DFT results

compound  symmetry  functional  result
nickel palladium selenide Ni₂PdSe₄  Fd3̄m  DFT-r2SCAN  site moments (Ni) 0.27 μB; site moments (Pd) -0.06 μB
Lu3Cu4Si4  Immm  DFT-r2SCAN  formation energy -0.66 eV per atom
barium zinc phosphide Ba₃ZnP₃  Cmce  r²SCAN+rVV10  field gradient Vzz (Zn) 0.44 ×10²¹ V/m²; field gradient's asymmetry (Zn) 0.06; quadrupole coupling size (Zn) 1.29 MHz; highest NQR line (Zn) 0.388 MHz
PrTbH₂Cl₄  P6̄m2  r²SCAN+rVV10  mean electron effective mass 3.10 electron masses
ScMgAu intermetallic  P6₃/mmc  DFT-r2SCAN  mean Bader basin volume (Sc) 11.8 Å³; mean Bader basin volume (Mg) 7.2 Å³; mean Bader basin volume (Au) 39.7 Å³
strontium iridium antimonide SrIrSb₂  Cmcm  r²SCAN+rVV10  formation energy -0.70 eV per atom
La5Co4  C2/m  DFT-r2SCAN  formation energy 0.05 eV per atom
Sn₂TeS  R3̄m  r²SCAN+rVV10  mean Bader basin volume (Sn) 23.8 Å³; mean Bader basin volume (Te) 36.5 Å³; mean Bader basin volume (S) 26.8 Å³
FeGa2SeS3  P1  DFT-r2SCAN  mean Bader basin volume (Fe) 13.7 Å³; mean Bader basin volume (Ga) 13.0 Å³; mean Bader basin volume (Se) 30.7 Å³; mean Bader basin volume (S) 27.8 Å³
CuSiAsS  R3m  DFT-HSE06  calculated least direct gap 1.26 eV; calculated band gap with spin-orbit coupling 0.99 eV
uranium manganese phosphide U₂Mn₁₂P₇  P6̄  DFT-r2SCAN  magnetisation 0.12 T; spin polarisation at Fermi level 32 %
PrPd2Si  Pnma  DFT-r2SCAN  formation energy -0.92 eV per atom
C₁₆H₁₃NO₇Zn  P1̄  r²SCAN+SOC  valence spin splitting 0.00 meV; valence spin splitting coefficient α 0.00 eV Å; conduction spin splitting 0.00 meV; conduction spin splitting coefficient α 0.00 eV Å
Sc3Pd2In3  P-62m  DFT-r2SCAN  electrons per atom (filled shells, Sc 3d) 1.8; band centre from the Fermi level (filled shells, Sc 3d) -2.06 eV; electrons per atom (filled shells, Pd 4d) 9.3; band centre from the Fermi level (filled shells, Pd 4d) -3.70 eV; electrons per atom (filled shells, In 5s) 1.2; band centre from the Fermi level (filled shells, In 5s) -5.82 eV
strontium calcium manganese oxide Sr₃Ca₅Mn₈O₂₁  P1  r²SCAN+U  calculated band gap 0.00 eV
sodium indium selenide NaIn₅Se₈  P4̄2m  r²SCAN+rVV10  field gradient Vzz (Na) -0.65 ×10²¹ V/m²; field gradient's asymmetry (Na) 0.00; quadrupole coupling size (Na) 1.64 MHz; highest NQR line (Na) 0.818 MHz